Compound, Symmetry, Functional, Result
PuBr2F, No. 194, r²SCAN+rVV10, "electron affinity (EA) of a single layer 5.35 eV; M_tot (monolayer) 5 μB per formula unit; monolayer thickness between outermost atomic centers 3.89 Å; layer strain upon isolation from the bulk 0.0 %; interlayer distance in the bulk crystal 6.95 Å; d_min (interlayer, atom to atom) 3.87 Å"
C2H6BaN4O5, P21/c, r²SCAN+rVV10, "electron affinity (EA) of a single layer 1.49 eV; monolayer thickness between outermost atomic centers 7.37 Å; interlayer distance in the bulk crystal 6.46 Å; d_min (interlayer, atom to atom) 1.70 Å"
RhSbSe4, C2/m, r²SCAN+rVV10, "electron affinity (EA) of a single layer 4.96 eV; monolayer thickness between outermost atomic centers 3.01 Å; layer strain upon isolation from the bulk -0.3 %; interlayer distance in the bulk crystal 5.86 Å; d_min (interlayer, atom to atom) 3.68 Å"
C14H12F2MnO6, No. 14, r²SCAN+rVV10, "electron affinity (EA) of a single layer 2.92 eV; M_tot (monolayer) 0.00 μB per formula unit; monolayer thickness between outermost atomic centers 14.42 Å; interlayer distance in the bulk crystal 14.14 Å; d_min (interlayer, atom to atom) 2.45 Å"